DFT results

wurtzite GaN (P63mc), vacancy of Ga next to a vacancy of N, charge +3, spin 3/2, about Cs symmetry, nucleus: Ga with 4 N at 1.93 to 1.94 Å, 1.94 Å from the atom with the most spin, mean of 2 alike, the lower in isotropic coupling's size of 2 such by PBEsol on HSE06 geometries (remark: a state with opposed spins is lower; the ground state is unsure; the isotropic part lacks core polarization) → Fermi contact term for ⁶⁹Ga -28.8 MHz, axial hyperfine coupling constant b of ⁶⁹Ga (with A∥ = a + 2b) 1.19 MHz
gas-phase dissociative ionization e⁻ + AlH2Me → AlHMe + H⁺ + 2 e⁻ by B2GP-PLYP-D3(BJ)//ωB97X-D3(BJ) (remark: not checked against measurements) → thermodynamic energy threshold E_thr at 0 K 17.10 eV
fluorinated wurtzite ZnO(10-10), with 11.9 F per nm², reaction Zn* + F* + Hdmae(g) → Zn(dmae)* + HF(g) (dmae = 2-dimethylaminoethoxide) at a top Zn atom (originally bonded to 4 F and 1 O), 1.34 nm² cell by HSE06-D3(BJ)//r²SCAN+rVV10 (remark: not checked against measurements; the surface is metastable, as it has a lower form) → ΔE of ligand uptake -1.03 eV
c-Si, pair made of a substitutional N impurity and a substitutional Sn impurity, minimum-energy configuration at every charge state by DFT-r2SCAN → Ω_rel at q = 0 -11.7 Å3, strain derivative of the formation energy in charge state 0 under tensile biaxial strain in the (001) plane 89 meV/%, strain derivative of the defect formation energy for uniaxial stress along [110] (tensile strain positive), charge state 0, minimum over defect orientations 2 meV/%, maximum ∂E_form/∂ε over orientations, uniaxial tension along [110] with lateral relaxation, charge state 0 81 meV/%
free-standing monolayer 1H-MoS2 with a 21.8°, Mo-Mo-bonded 5-7 tilt boundary and one adsorbed In atom, adsorbed state, relaxed by r²SCAN+rVV10 (remark: this method missed its lab check) → absolute out-of-plane displacement from the sheet mid-plane 3.14 Å
a-Ta2O5 (4.7 OH/nm²), tricarbonyl(trimethylenemethane)ruthenium adsorbed on a full inhibitor layer of acetylacetone (enol) (bound by Hacac + OH* → C5H7O2* + H2O; 3.1 per nm²), 1.27 nm² periodic slab, gas held at 10 Pa by transition-state theory on r²SCAN+rVV10 (remark: not checked against measurements; one patch of a glass that a learned potential made; the slab has a lower form; with estimated vibrations) → log10 of the equilibrium fractional coverage by the intact molecule at 250 °C, ignoring reactions -7.5
reaction MoH2(cyclo[CCHCHCHCH])(Cp)* → MoH2(Cp)* + cyclo[CCHCHCHCH]* on Mo(110) by RPBE//rev-vdW-DF2 (remark: this method puts whole depositions too far uphill) → surface reaction energy ΔE, each adsorbate in its own cell -0.04 eV
anatase TiO2 with 1 V for Ti and 1 N for O in 8 formula units, lowest arrangement found, stress-free, space group Cm, the ideal anatase cell's axes a ≤ b by DFT-PBEsol (remark: the same calculation in r2SCAN+rVV10 missed its lab check) → soft-mode frequency along the a axis 246 cm-1, frequency of the soft mode polarized along b 162 cm-1, soft-mode frequency (E ∥ c) 285 cm-1, soft-mode share of the a-axis lattice permittivity 0.75, soft-mode fraction of the ionic dielectric constant along b 0.12, relative contribution of the soft mode to the lattice dielectric constant along c 0.34
InGaZnO4 with an amorphous structure, In atom (bonded to 5 O; 2.51 Å from the defect) at interstitial H (charge -1; as a hydroxyl; nearest metals In at 2.5 Å, Ga at 2.6 Å, Ga at 2.7 Å, In at 2.8 Å and Ga at 2.9 Å) by DFT-r2SCAN (remark: not checked against measurements; a learned potential made the glass; metals trap two of the electrons, and in HSE06 such forms are almost never as stable as charge +1; without the cell's charged background, about 0.2 eV higher per unit of positive charge; with the core hole its sign may differ) → initial-state In 1s core-level binding energy shift relative to the In average in the defect-free film 0.81 eV, change in the atom's initial-state In 1s binding energy on introducing the defect 0.39 eV
perovskite-phase GdScO3, (001)-oriented film under -1% biaxial strain, space group P21/m, pseudocubic setting with a ≤ b by DFT-PBEsol (remark: not checked against measurements) → length of lattice vector a 3.900 Å, unit cell parameter b 3.900 Å, cell length c 3.976 Å, volume per formula unit 60.39 Å3, mean angle subtended at a shared anion by adjacent octahedral cations 141.1 deg, largest cell-angle deviation Δθ_max from 90° 2.9 deg
reaction 1/4 [CuCl]4(g) + 1/2 N2H4(g) → Cu(s) + 1/2 NHNH(g) + HCl(g) by optB88-vdW//rev-vdW-DF2 (remark: this method missed its lab check, putting depositions too far uphill) → E_elec(products) − E_elec(reactants) 0.58 eV, thermodynamic driving force as ΔG of reaction at 200 °C, each gas at 1 bar 0.02 eV, thermodynamic driving force as ΔG of reaction at 300 °C, each gas at 1 bar -0.07 eV, thermodynamic driving force as ΔG of reaction at 400 °C, each gas at 1 bar -0.16 eV
gas-phase dissociative ionization e⁻ + MeOCH2CH2OMe → CH3OCHCH2OCH3⁺ + H + 2 e⁻, parent molecule: 1,2-dimethoxyethane by r²SCAN-D4//ωB97X-D3(BJ) → thermodynamic energy threshold E_thr at 0 K 10.19 eV
Ga2O3 with an amorphous structure, O atom (bonded to 3 Ga; 2.70 Å from the defect) at an O vacancy holding two H (charge 0; as two H on metals; the missing O was bonded to 4 Ga; nearest metals Ga at 1.8 Å, Ga at 2.1 Å, Ga at 2.2 Å, Ga at 2.3 Å and Ga at 3.2 Å) by HSE06 on r²SCAN geometries (remark: such values missed their lab check; a learned potential made the glass) → ¹⁷O NMR quadrupolar coupling parameter C_Q 6.22 MHz
hydroxylated m-ZrO2(-111) surface (4.5 bridging OH/nm²), tetrakis(dimethylamido)hafnium adsorbed on a full inhibitor layer of trimethoxy(propyl)silane (bound by Si(nPr)(OMe)3 + H* → SiC5H13O2* + CH4O; 2.3 per nm²), less one molecule per cell,, 1.33 nm² periodic slab, gas held at 10 Pa by transition-state theory on optB88-vdW//r²SCAN+rVV10 (remark: not checked against measurements; with estimated vibrations) → log10 of the equilibrium fractional coverage by the intact molecule at 250 °C, ignoring reactions -0.9
substrate-free film with 6 layers of cations cut parallel to (001) from a theta-phase Al2O3 crystal (C2/m), 11.8 × 2.9 × 5.6 Å cell setting, 2×1 lateral supercell, uptake of 2 H2O per 34 Å² of each surface by r²SCAN+rVV10 (remark: the same calculation in HSE06 missed its lab check; sensitive to the arrangement of H; the k-mesh can miss a band edge) → depth of the bulk valence band maximum below the average of the two surface vacuum levels 6.94 eV
α-quartz SiO2 (P3221), Cu on Si's site, in its lowest form at each charge by DD-r²SCAN (remark: the supercell may bias an open shell's anisotropy; a doubtful electronic state; not checked against measurements) → algebraically smallest eigenvalue of Pij, the elastic dipole tensor, in the 0 charge state (positive if the crystal expands) -0.4 eV, middle principal value of the elastic dipole tensor Pij at q = 0 (positive = expands the crystal) 1.7 eV, elastic dipole tensor, max. principal value (q = 0, > 0 for expansion) 4.0 eV
Cl adatom on clean Au(111), adsorbate loading of 0.86 per nm² by rev-vdW-DF2 (remark: the real surface's reconstruction is left out) → shortest Cl-Au bond length between adsorbate and surface 2.66 Å
*Ir(CH2CHCH2) → *Ir(CH2CCH2) + *H over Ir(111) by r²SCAN+rVV10//rev-vdW-DF2 (remark: the same calculation in rev-vdW-DF2 missed its lab check) → Ea from the adsorbed reactant 0.95 eV
gaseous AlF2(C2H5) by rev-vdW-DF2//r²SCAN+rVV10 (remark: only r2SCAN+rVV10 has a lab check's verdict) → dimerization energy per dimer, negative if bound -1.84 eV
the aqueous cleavage of the In-N bond of In(OH)2(H2O)-NHIn(OH)2(H2O) (a cluster model of InN) by H2O2 (keeping its O-O bond), 3 further explicit waters, etchant at 1 mol/L, a path on which the metal first binds the new group by ωB97M-V/SMD//B3LYP-D4 (remark: this method missed its lab check; includes the metal's uptake of water; the metal may hold too few waters; forms with a further bridge, which can be much lower, were left out) → electronic energy of the reactant complex relative to the isolated reactants -109.8 kJ/mol, Eel(TS1) − Eel(separated reactants) for In–O bond formation with H transfer -68.9 kJ/mol, ΔE_elec (separated reactants → INT, bond intact, new metal-bound group other than H2O) -100.8 kJ/mol, electronic energy of the second transition state (In–N bond breaking) with respect to the isolated reactants -41.1 kJ/mol, relative electronic energy of the product complex (separated reactants set to zero) -91.5 kJ/mol
an O vacancy in amorphous Ga-Zn oxide (Ga:Zn = 1:1), 162-atom sample no. 4 by HISS (remark: a learned potential made the glass; not checked against measurements; corrected for the glass's own relaxation) → trap depth below EC of the (+2/0) level, with the energetically preferred site taken for each charge 0.41 eV
amorphous In-Ga-Zn-O (In:Ga:Zn = 5:1:6), In atom (neighbours O at 2.09, 2.12, 2.12, 2.15 and 2.24 Å; nearest metal Zn at 2.95 Å; 2.34 Å from the defect) at an O vacancy (charge +2; the missing O was bonded to 2 In and 2 Zn; nearest metals Zn at 1.9 Å, In at 2.2 Å, In at 2.3 Å, Zn at 2.6 Å and Ga at 3.2 Å) by LAK ΔSCF on r²SCAN geometries (remark: not checked against measurements; a learned potential made the glass; without the cell's charged background, about 0.2 eV higher per unit of positive charge) → In 3d core-level shift (CLS) from the mean In binding energy in the pristine film 0.10 eV
a 5-atom Ag cluster on graphene, unreacted with the surface by r²SCAN+rVV10 (remark: this method missed its lab check; the program warned about an electronic state) → energy of the heaped or upright form less the flat-lying form 0.06 eV
a rearranged form of bare monoclinic HfO2(001), after replacing 11.4 O per nm² by S, 1.05 nm² cell by HSE06//r²SCAN+rVV10 (remark: a rebuilt layer, which a real surface needn't reach) → VBM of the upper half of the slab vs. vacuum -7.49 eV, vacuum-referenced CBM projected on the upper half of the slab -4.81 eV